Simulation summary

According to DFT-r2SCAN, Ba2TiSnO6 in Pmm2, no. 25 (uniaxially strained by -0.8% along [001]) has a computed electronic band gap of 2.7 eV.